Formula; Space group; Case; Functional; off-diagonal share of the lattice thermal conductivity at room temperature in an MLIP-based BTE calculation [%]; Relative contribution of four-phonon processes to the scattering of heat-carrying modes at room temperature, from the Boltzmann transport equation with a machine-learned potential [%]; Phonon mean free path at which the normalized cumulative κ_L reaches 0.5 (BTE with an MLFF, T = 300 K) [nm]; κ_lat (a axis, 300 K, MLIP-BTE) [W m-1 K-1]; Lattice thermal conductivity κ_b at room temperature from BTE calculations with an ML potential [W m-1 K-1]; MLIP-based BTE lattice thermal conductivity along c at room temperature [W m-1 K-1]
TaNiGa; F-43m; temperature: 300; Boltzmann equation in PET-MAD, on a structure that the potential relaxed and DFT didn't; 0.00; 3.0; 87.5; 20.35; 20.35; 20.35
yttrium aluminium monoclinic; P2_1/c; temperature: 300; Boltzmann equation in PET-MAD, on a structure that the potential relaxed and DFT didn't; 22.15; 5.5; 43.9; 3.80; 2.55; 3.01
LiLuPt2Be8; R3m; temperature: 300; Boltzmann equation in PET-MAD, on a structure that the potential relaxed and DFT didn't; 7.56; 6.2; 31.8; 3.88; 3.88; 2.93
BaMg2WN4; P3_121; temperature: 300; Boltzmann equation in PET-MAD, on a structure that the potential relaxed and DFT didn't; 3.20; 2.2; 112.3; 8.10; 8.10; 8.66